First-principles data

Q: What does mBJ give for monoclinic BaCClNTe (space group No. 11) ((100)-plane biaxial strain: +1.2%) (remark: doubtful)?
A: The directionally averaged hole effective mass (harmonic mean) is 2.117 m0.

Q: What does RPBE give for tetragonal ordered Rb0.6Na0.4Br (space group No. 139) ((001)-plane biaxial strain: +3%)?
A: The directionally averaged hole effective mass (harmonic mean) is 2.311 m0, the E(ε) − E(0) is 5.650 meV per atom and the ⟨σ∥⟩ (tension positive) is 0.674 GPa.

Q: What does PBE give for cubic perovskite BaO3Sn (remark: doubtful)?
A: The directionally averaged hole effective mass (harmonic mean) is 0.965 m0.

Task: estimate the PW91 result for monoclinic ordered Zr0.5Hf0.5O2 (space group No. 4) (remark: doubtful).
Answer: directionally averaged hole effective mass (harmonic mean) 2.696 m0

Task: estimate the TPSS result for hexagonal Ge3Hf3N8 (space group No. 174) ((0001)-plane biaxial strain: -3%).
Answer: directionally averaged hole effective mass (harmonic mean) 1.512 m0

Q: What does PBE give for alpha-quartz BeF2 (space group No. 152) (+1.5% shear deformation between [11-20] and [0001]) (remark: doubtful)?
A: The directionally averaged hole effective mass (harmonic mean) is 6.771 m0.

Task: estimate the vdW-DF-C09 result for Y2ScInN4 (space group R3m) (-4.5% biaxial strain in the (0001) plane).
Answer: directionally averaged hole effective mass (harmonic mean) 0.417 m0

Q: What does PBEsol+D3(BJ) give for monoclinic AlGa2InSe6 (space group No. 8)?
A: The directionally averaged hole effective mass (harmonic mean) is 0.791 m0.

Task: estimate the PBEsol result for Cu2PbGeS4 (space group I-4) (-2.4% biaxial strain in the (001) plane).
Answer: directionally averaged hole effective mass (harmonic mean) 0.845 m0, E(ε) − E(0) 4.596 meV per atom and ⟨σ∥⟩ (tension positive) -1.494 GPa

Q: What does GLLB-SC give for spinel CdAl2O4 (space group Fd-3m) (+1.6% uniaxial strain along [001], other dimensions held) (remark: doubtful)?
A: The directionally averaged hole effective mass (harmonic mean) is 0.924 m0.

Task: estimate the PBEsol result for PbAl2TiO6 (space group P4/mmm) (on the lattice of PbAl2HfO6) (remark: doubtful).
Answer: directionally averaged hole effective mass (harmonic mean) 2.102 m0

Task: estimate the rev-vdW-DF2 result for Ga4Se3S (space group P3m1).
Answer: directionally averaged hole effective mass (harmonic mean) 0.240 m0

Task: estimate the PBE result for hexagonal O2Si (space group No. 182) ((11-20)-plane biaxial strain: -1.5%) (remark: doubtful: the cell may not be fully relaxed).
Answer: directionally averaged hole effective mass (harmonic mean) 1.710 m0, E(ε) − E(0) 3.879 meV per atom and ⟨σ∥⟩ (tension positive) -2.584 GPa

Task: estimate the PBEsol result for monoclinic Al3Ga2InN6 (space group No. 8).
Answer: directionally averaged hole effective mass (harmonic mean) 0.700 m0

Q: What does r2SCAN give for rock-salt LiCl (space group Fm-3m) (+4.5% biaxial strain in the (110) plane, other dimensions held) (remark: doubtful)?
A: The directionally averaged hole effective mass (harmonic mean) is 1.212 m0.

Q: What does PBEsol give for orthorhombic Ba2Cl2CoO6Se2 (space group No. 58) (uniaxial strain ∥ [010]: -1.5%, transverse dimensions constant) (remark: doubtful)?
A: The directionally averaged hole effective mass (harmonic mean) is 6.286 m0.

Task: estimate the TASK result for rhombohedral BiSbSeTe2 (space group No. 160).
Answer: directionally averaged hole effective mass (harmonic mean) 0.069 m0

Task: estimate the GLLB-SC result for tetragonal O6Pb2TiZr (space group No. 99).
Answer: directionally averaged hole effective mass (harmonic mean) 0.649 m0

Task: estimate the PBEsol result for tetragonal Ba2NbO6Sc (space group No. 123) (remark: doubtful).
Answer: directionally averaged hole effective mass (harmonic mean) 1.658 m0

Q: What does PBE+D3 give for orthorhombic AgAlF5K (space group No. 47) (+2.25% shear deformation between [001] and [100]) (remark: doubtful)?
A: The directionally averaged hole effective mass (harmonic mean) is 5.234 m0.

Q: What does r2SCAN give for trigonal Mg2Se3Sn (space group No. 164)?
A: The directionally averaged hole effective mass (harmonic mean) is 0.358 m0.

Task: estimate the AM05 result for monoclinic AgF2Li (space group No. 8) (uniaxial strain ∥ [100]: -2.4%, transverse dimensions constant) (remark: doubtful).
Answer: directionally averaged hole effective mass (harmonic mean) 6.438 m0

Task: estimate the rVV10 result for orthorhombic O2PbSn (space group No. 36) (external pressure of 4.5 GPa) (remark: doubtful).
Answer: directionally averaged hole effective mass (harmonic mean) 2.133 m0

Q: What does PBE give for tetragonal Ge2HfO8Zr (space group No. 82) (+1.6% biaxial (001) strain at constant perpendicular cell length) (remark: doubtful)?
A: The directionally averaged hole effective mass (harmonic mean) is 3.418 m0.